DFT results

| Formula | Symmetry | Method | Result |
|---|---|---|---|
| Pr2CBr | P63/mmc | r2SCAN meta-GGA | free-carrier plasma energy without interband screening 3.35 eV; minimum Drude plasma frequency over polarization directions 0.49 eV; lowest-energy plasmon 10.02 eV; onset of interband transitions 0.92 eV; absorptance averaged over the solar spectrum in the opaque limit 65 %; visible light transmission (VLT) through a 10 nm film 52 % |
| ScSe | P63/mmc | r2SCAN meta-GGA | maximum ρλ over the transport axes 58.5 ×10⁻¹⁶ Ω m² |
| Zr12PtIn3 | #123 | r2SCAN meta-GGA | Zr 4d partial density of states at the Fermi level per eV per Zr atom 1.09; Pt 5d partial density of states at the Fermi level per eV per Pt atom 0.41; In 5s partial density of states at the Fermi level per eV per In atom 0.023; In 5p partial density of states at the Fermi level per eV per In atom 0.23 |
| Ag6ReBr12 | R-3 | r2SCAN+rVV10 | Ag 4d partial density of states at the Fermi level per eV per Ag atom 0.31; Re 5d partial density of states at the Fermi level per eV per Re atom 0.83; Br 4p partial density of states at the Fermi level per eV per Br atom 0.36 |